Computed values

formula, symmetry, system, functional, remark, result, lab value
ZrTi₂AgN, "P4/mmm, No. 123", -1% [110] uniaxial strain, PBEsol, -, density of states N(E) averaged over approximately EF ± 0.2 eV 0.869 states/eV per atom; ΔE vs. the undeformed cell 1.080 meV per atom; σ_uniaxial (tensile > 0) -2.361 GPa, -
MoNbCu₃Al₃, "P4mm, No. 99", -, PBEsol, -, density of states N(E) averaged over approximately EF ± 0.2 eV 0.654 states/eV per atom; shear modulus (VRH average) 66.16 GPa; VRH-averaged elastic modulus E 173.4 GPa; elastic tensor component C11 203.2 GPa; elastic tensor component C12 147.7 GPa; elastic tensor component C13 115.4 GPa, -
RhIn₂, "I4/mcm, No. 140", -, LDA, doubtful, density of states N(E) averaged over approximately EF ± 0.2 eV 0.530 states/eV per atom, -
AgCuAl₂, "Pmmm, No. 47", -, PBEsol, -, density of states N(E) averaged over approximately EF ± 0.2 eV 0.332 states/eV per atom; mean magnitude of the group velocity on the Fermi surface 9.436 10⁵ m/s, -
Sc₂RuAl, "Fm3̄m, No. 225", constrained to the Sc₂RuCo lattice, HSE06, -, density of states N(E) averaged over approximately EF ± 0.2 eV 0.423 states/eV per atom; mean magnitude of the group velocity on the Fermi surface 5.383 10⁵ m/s, -
ordered Zr₀.₅Ti₀.₅GeSb, "P4mm, No. 99", -, rSCAN, -, density of states N(E) averaged over approximately EF ± 0.2 eV 0.380 states/eV per atom, -
W₂NbSb, "P4₂/mmc, No. 131", -, LDA, -, density of states N(E) averaged over approximately EF ± 0.2 eV 0.516 states/eV per atom, -
GdIr₂Ga₂, "I4/mmm, No. 139", +2% [001] uniaxial strain, PBEsol, -, density of states N(E) averaged over approximately EF ± 0.2 eV 0.572 states/eV per atom; spin polarization near EF -9.87 %; maximum local spin moment 7.020 μ_B; ΔE vs. the undeformed cell 2.979 meV per atom; σ_uniaxial (tensile > 0) 2.484 GPa, -
Ruddlesden-Popper Sr₂MnO₄, -, +2.4% equibiaxial strain in (100), PBEsol, not the ground state, density of states N(E) averaged over approximately EF ± 0.2 eV 0.163 states/eV per atom; spin polarization near EF 99.90 %; maximum local spin moment 2.437 μ_B; ΔE vs. the undeformed cell 11.97 meV per atom; mean in-plane stress σ∥ (positive = tensile) 6.044 GPa, "unstrained Sr2MnO4 (K2NiF4 type, I4/mmm): ordered moment = 2.42 μB (for Mn, along c, neutron diffraction)"
SrMgSi₄, "P6/mmm, No. 191", -, HSE06, -, density of states N(E) averaged over approximately EF ± 0.2 eV 0.360 states/eV per atom, -
HfTaNb₂N₄, "P4mm, No. 99", -, PBEsol, -, density of states N(E) averaged over approximately EF ± 0.2 eV 0.418 states/eV per atom; shear modulus (VRH average) 154.8 GPa; VRH-averaged elastic modulus E 400.3 GPa; elastic tensor component C11 545.2 GPa; elastic tensor component C12 284.9 GPa; elastic tensor component C13 163.8 GPa, -
TiMn₂Ga, "Fm3̄m, No. 225", -, LDA, -, density of states N(E) averaged over approximately EF ± 0.2 eV 0.629 states/eV per atom; mean magnitude of the group velocity on the Fermi surface 1.986 10⁵ m/s; spin polarization near EF -80.28 %; maximum local spin moment 1.596 μ_B, -
Mo₂IrSi₃, "P4/mmm, No. 123", "(110) biaxial strain, ε∥ = +3%, ε⊥ = 0", vdW-DF-cx, -, density of states N(E) averaged over approximately EF ± 0.2 eV 0.705 states/eV per atom; ΔE vs. the undeformed cell 36.63 meV per atom; mean in-plane stress σ∥ (positive = tensile) 13.12 GPa, -
WTi₂S₂Se₄, "Cm, No. 8", -, HSE06+D3(BJ), -, density of states N(E) averaged over approximately EF ± 0.2 eV 0.172 states/eV per atom, -
half-Heusler MgPtSb, "F4̄3m, No. 216", -, r2SCAN+SOC, -, density of states N(E) averaged over approximately EF ± 0.2 eV 0.376 states/eV per atom; mean magnitude of the group velocity on the Fermi surface 8.209 10⁵ m/s, -
ordered Sn₀.₂₅Ge₀.₇₅, "Cmcm, No. 63", -, HSE06, -, density of states N(E) averaged over approximately EF ± 0.2 eV 0.010 states/eV per atom, -